Computed values

Compound  Symmetry  Functional  Density of states at the Fermi level [per eV per atom]
BiCoRhO6  #149  r2SCAN+U  0.36
ScCu2As2  #164  r2SCAN  0.40
Rh3PtGa  #15  r2SCAN  1.07
EuGdSe2  #166  r2SCAN+rVV10  0.42
La2Cu4AuGe3  #115  r2SCAN  0.37
CaPtAl6  #123  r2SCAN  0.31
ZnInGa2  #123  r2SCAN  0.34
CoMnTe2  P-4m2  r2SCAN+rVV10  0.34
Sr2MnPt3Si4  #115  r2SCAN  0.39
Ni2RuRh5  #139  r2SCAN  0.86
Sb3Se4  #12  r2SCAN+rVV10  0.27
CaPd  #63  r2SCAN  0.30
NiRh5Ga4  #123  r2SCAN  0.37
Y4RuZn  #15  r2SCAN  0.81
Ba3Ge2Si2  C2/m  r2SCAN  0.32
Ca2ZrPt3Ge4  #115  r2SCAN  0.37
Mg4Ir2SnSi  #187  r2SCAN  0.29
BaRu2P2  #139  r2SCAN  0.32
Sc5Ge2Bi  #140  r2SCAN  0.69
Au2CuAl  P4/mmm  r2SCAN  0.25
Sc3Ni2  #164  r2SCAN  0.51
FeCo6Al5  #65  r2SCAN  0.31
Ir3Si  #140  r2SCAN  0.58
La5SnSi2  #140  r2SCAN  0.77
Ce3Y2ThS6  C2/m  r2SCAN  0.68
BaMgAg2Zn  Imm2  r2SCAN  0.42
PdPtAl  P63/mmc  r2SCAN  0.22
Ba4Pt2Ga3  #12  r2SCAN  0.55
BaCaPd10  #47  r2SCAN  0.90
MoRh2  #62  r2SCAN  0.62
Fe3NiP4  #6  r2SCAN  0.26
La2Au3Zn2  #63  r2SCAN  0.60